DFT results

crystal & case & theory & remark & result \\
\hline
antimony cluster containing 6 atoms, supported on ruthenium(0001) & lowest form found, unreacted with the surface & r²SCAN+rVV10 & this method missed its lab check; a larger cell may hold a lower, longer shape & average adatom–adatom binding energy per atom of the cluster, isolated-adatom reference (positive = attractive) -0.04 eV; average binding energy per atom of the supported cluster, free-atom reference (positive = bound) 4.67 eV; binding energy relative to separate adsorbed clusters of 4 and 2 atoms (positive if bound) -0.34 eV; binding energy relative to separate adsorbed clusters of 3 and 3 atoms (positive if bound) -0.48 eV \\
amorphous InGaZnO4 with a low mass density of 5.53 g cm⁻³ & Ga atom (bonded to 4 O; 3.46 Å from the defect) at an O vacancy holding one H (charge +1; as H on metal; the missing O was bonded to 2 In and 1 Zn; nearest metals In at 1.9 Å, In at 2.0 Å, In at 3.2 Å, Zn at 3.4 Å and In at 3.4 Å) & r2SCAN & such values missed their lab check; a learned potential made the glass; includes a lasting rearrangement of the glass & ⁷¹Ga C_Q -15.3 MHz; EFG asymmetry parameter η 0.49 \\